Formula & Symmetry & System & Theory & Remark & Result \\
\hline
La2AlGe2 (010) surface & Immm & - & r2SCAN+rVV10 & - & surface energy 1.04 J/m^2 \\
BaLa2PtO5 & P4/mbm & - & hybrid DFT (HSE06) & - & calculated energy gap 3.68 eV \\
OsSn & P213 & - & hybrid DFT (HSE06) & - & calculated direct band gap 0.67 eV \\
Ba2Ni6As5 & I4/mmm & - & DFT (r2SCAN) & - & ρ 6.95 g/cc; decomposition energy (negative if stable) 37 meV per atom; E_coh 4.18 eV/atom; D(E_F) 0.66 per eV per atom \\
Ag3BiTe4 & R3m & - & r2SCAN+rVV10 & - & ρ 6.97 g/cc; decomposition energy (negative if stable) 85 meV per atom; E_coh 2.80 eV/atom; D(E_F) 0.22 per eV per atom \\
Sn(SCN)F (001) surface & Pnma & - & the study of adsorption in HSE06+D4 (starting from r2SCAN+rVV10's structures) & - & CO adsorption energy (HSE06+D4) -0.14 eV \\
SrErAuTe3 & Cmcm & - & r2SCAN+rVV10 & - & ρ 7.78 g/cc; decomposition energy (negative if stable) 19 meV per atom \\
Ti3GeO8 & P2/m & - & DD-r2SCANH with spin-orbit coupling & - & DD-r2SCANH minimum direct gap minus fundamental gap 0.00 eV \\
famatinite Cu3SbS4 & I-42m & (112) surface & DFT (r2SCAN) & - & surface energy 0.33 J/m^2 \\
Ca2Ir2Zn & Immm & - & DFT (PBEsol) & - & calculated energy gap 0.00 eV \\
Cd2SnSiP4 & I-4 & Cr on Si's site & the study of a defect (r2SCAN, along one configuration coordinate) & - & FWHM of the defect emission band at room temperature 0.26 eV; defect electron-phonon coupling strength (Huang-Rhys S) 7.6 \\
Sr2BeP2 & Cmc21 & - & DFT (r2SCAN) & - & lowest formation energy of an A_B + B_A antisite defect pair 2.28 eV \\
PdRh2Se4 & Fd-3m & neutral missing selenium atom (VSe), under selenium-rich conditions & r2SCAN+rVV10 & - & energy of formation 2.79 eV \\
BaTiTeO6 & P312 & - & DFT (r2SCAN) & - & V/N 15.1 Å³ per atom \\
Gd7LuMo12O48 & Cm & - & DFT (r2SCAN) & the magnetic order is undecided & net magnetization 0.10 Bohr magnetons per atom \\
K2ZnCl2F2 & I4/mmm & - & r2SCAN+rVV10 & - & V/N 19.1 Å³ per atom \\